Calculated properties

| compound | method | remark | energy of adsorption from the free atom (negative for stable adsorption) [eV] |
|---|---|---|---|
| Mn/ML-MoS2 (single adatom) at 3% biaxial tension | r2SCAN+rVV10 | this method missed its lab check on metal adatoms; may depend on the cell and k-mesh; functionals disagree on its spin | -1.465 |
| one adsorbed Au atom on a (111)-oriented Rh substrate compressed by 3% along both in-plane directions | DFT (PBEsol) | the same calculation in r2SCAN+rVV10 missed its lab check on metal adatoms | -3.259 |
| isolated Na atom adsorbed on the bare (101) facet of anatase TiO2 | rev-vdW-DF2 | the same calculation in r2SCAN+rVV10 missed its lab check on metal adatoms | -2.518 |
| single Na atom adsorbed on Ag(111) | DFT (PBEsol) | the same calculation in r2SCAN+rVV10 missed its lab check on metal adatoms | -1.983 |
| single Ta atom adsorbed on Al(100) | r2SCAN+rVV10 | this method missed its lab check on metal adatoms; a lower site may have been missed; the adatom is metastable, as it's lower once it enters or rearranges the surface | -5.165 |
| a single Mn adatom on W(110) under 1.5% of biaxial compression | r2SCAN+rVV10 | this method missed its lab check on metal adatoms | -3.529 |
| a single Co adatom on Ta(110) with Cu in a quarter of its top layer | RPBE | the same calculation in r2SCAN+rVV10 missed its lab check on metal adatoms; the adatom is metastable, as it's lower once it enters or rearranges the surface; functionals disagree on its spin; the added element's arrangement is assumed | -4.088 |
| single Ni atom adsorbed on Mo(211) | RPBE | the same calculation in r2SCAN+rVV10 missed its lab check on metal adatoms | -4.385 |
| single Si atom adsorbed on Os(0001) | r2SCAN+rVV10 | not checked against measurements | -5.935 |
| single Ta adatom on bare W-terminated WC(0001) | RPBE | the same calculation in r2SCAN+rVV10 missed its lab check on metal adatoms | -5.833 |
| a single Na adatom on bare α-quartz SiO2(0001), closed by siloxane bridges | rev-vdW-DF2 | the same calculation in r2SCAN+rVV10 missed its lab check on metal adatoms | -0.274 |
| single In atom adsorbed on Ir(111) | RPBE | the same calculation in r2SCAN+rVV10 missed its lab check on metal adatoms | -2.819 |
| atomic W on a single HfSe2 sheet (1T polytype, isolated adatom) | rev-vdW-DF2 | the same calculation in r2SCAN+rVV10 missed its lab check on metal adatoms | -4.830 |
| a single Ti adatom on Nb(110) | r2SCAN+rVV10 | this method missed its lab check on metal adatoms; functionals disagree on its spin | -4.190 |
| atomic Ir on a single HfS2 sheet (1T polytype, isolated adatom) | HSE06+D3(BJ)//r2SCAN+rVV10 | the same calculation in r2SCAN+rVV10 missed its lab check on metal adatoms | -4.742 |
| a single Mo adatom on Pt(111) with a quarter monolayer of N | r2SCAN+rVV10 | this method missed its lab check on metal adatoms; the adatom is metastable, as it's lower once it enters or rearranges the surface; the program warned about an electronic state; the added element's arrangement is assumed | -4.950 |
| adsorbed Ge monomer on fully F-capped Si(111) (one F per topmost Si) | r2SCAN+rVV10 | not checked against measurements; a lower site may have been missed; the adatom is metastable, as it's lower once it enters or rearranges the surface; an idealized termination | -0.890 |
| single Sb atom adsorbed on Mg(0001) | r2SCAN+rVV10 | not checked against measurements | -3.093 |
| a single Cr adatom on bare AlN(10-10) | DFT (PBEsol) | the same calculation in r2SCAN+rVV10 missed its lab check on metal adatoms | -2.096 |
| single N atom adsorbed on clean orthorhombic NiSi(010) (Pnma axes, b shortest) | rev-vdW-DF2 | not checked against measurements; the thin slab distorts; the surface is metastable, as it has a lower form | -6.173 |
| single P atom adsorbed on Au(111) | r2SCAN+rVV10 | not checked against measurements | -3.736 |
| single Cl adatom on monolayer MoTe2 | rev-vdW-DF2 | not checked against measurements | -1.491 |
| adsorbed Ag monomer on Ru(0001) stretched biaxially by 1.5% | r2SCAN+rVV10 | this method missed its lab check on metal adatoms | -3.030 |
| single Ag atom adsorbed on Fe(100) | r2SCAN+rVV10 | this method missed its lab check on metal adatoms | -2.853 |